{"formula": "TaCo2Ag", "sg": "P4/mmm", "xc": "DFT-PBE", "formation energy [eV per atom]": 0.09}
{"formula": "NiCuZn₂", "sg": "P4/mmm", "xc": "MACE-MPA-0 (machine-learned potential)", "formation energy [eV per atom]": -0.17}
{"formula": "ordered Ga₀.₂Al₀.₈As₀.₈P₀.₂", "sg": "I-4", "xc": "DFT-PBEsol", "formation energy [eV per atom]": -0.43}
{"formula": "ordered Sn₀.₂₅Si₀.₇₅", "sg": "I-42d", "xc": "DFT-PBEsol", "formation energy [eV per atom]": 0.25}
{"formula": "Al₅InN₆", "sg": "C2/m", "xc": "PET-MAD-S 1.6 (machine-learned potential)", "formation energy [eV per atom]": -1.11}
{"formula": "GeBi2Te4", "sg": "R3m", "case": "sheet, 1 layer", "xc": "rev-vdW-DF2", "formation energy [eV per atom]": -0.12}
{"formula": "ordered Sr₀.₅Ca₀.₅MgO₄", "sg": "P-1", "xc": "MACE-MPA-0 (machine-learned potential)", "formation energy [eV per atom]": -1.93}
{"formula": "Ti₂CTeSe", "sg": "Cmcm", "xc": "rev-vdW-DF2", "formation energy [eV per atom]": -0.59}
{"formula": "Pt₃Ge₂", "sg": "Cmcm", "xc": "DFT-PBEsol", "formation energy [eV per atom]": -0.46}
{"formula": "Si5Ge3Sn2", "sg": "R3m", "xc": "DFT-PBEsol", "remark": "doubtful: it includes the strain energy of another functional's geometry", "formation energy [eV per atom]": 0.09}
{"formula": "Li₃Al₂", "sg": "R-3m", "xc": "rev-vdW-DF2", "remark": "doubtful: it includes the strain energy of another functional's geometry", "formation energy [eV per atom]": -0.21}
{"formula": "KIn₂Ga", "sg": "F-43m", "xc": "MACE-MPA-0 (machine-learned potential)", "formation energy [eV per atom]": 0.02}
{"formula": "Cu2Al3", "sg": "P-3m1", "xc": "PET-OMAD-S (machine-learned potential)", "formation energy [eV per atom]": -0.17}
{"formula": "LiCa₂Mg₂B₃N₆", "sg": "Fmmm", "xc": "PET-OMat-S (machine-learned potential)", "formation energy [eV per atom]": -1.02}
{"formula": "ordered Zn₀.₂₅Cd₀.₂₅Hg₀.₅S", "sg": "P-42m", "xc": "MACE-MPA-0 (machine-learned potential)", "formation energy [eV per atom]": -0.42}
{"formula": "Nb₆O₃Si₂C", "sg": "C2", "xc": "DFT-PBEsol", "formation energy [eV per atom]": -0.92}
{"formula": "ordered ZnSn₀.₅Si₀.₅O₃", "sg": "R3", "xc": "DFT-PBEsol", "formation energy [eV per atom]": -1.89}
{"formula": "Pb₃CdTe₄", "sg": "R-3m", "xc": "DFT (r2SCAN)", "remark": "doubtful: it includes the strain energy of another functional's geometry", "formation energy [eV per atom]": -0.47}
{"formula": "MgZn2O3", "sg": "Cmc21", "xc": "DFT (r2SCAN)", "remark": "doubtful: it includes the strain energy of another functional's geometry", "formation energy [eV per atom]": -2.08}
{"formula": "InAl2N3", "sg": "Cm", "xc": "DFT-PBEsol", "remark": "doubtful: it includes the strain energy of another functional's geometry", "formation energy [eV per atom]": -0.92}
{"formula": "Sn4S2Te5Se", "sg": "Pm", "xc": "LAK", "remark": "doubtful: it includes the strain energy of another functional's geometry", "formation energy [eV per atom]": -0.05}
{"formula": "Tl2SrPbI6", "sg": "C2/m", "xc": "DFT-PBE", "remark": "doubtful: it includes the strain energy of another functional's geometry", "formation energy [eV per atom]": -1.10}
{"formula": "CaB₆", "sg": "Pm-3m", "experiment": "formation enthalpy -28.6 kcal/mol (298 K)", "xc": "DFT-PBE", "formation energy [eV per atom]": -0.41}
{"formula": "ordered Ta₀.₆Nb₀.₄C", "sg": "C2/m", "xc": "revTPSS", "remark": "doubtful: it includes the strain energy of another functional's geometry", "formation energy [eV per atom]": -0.72}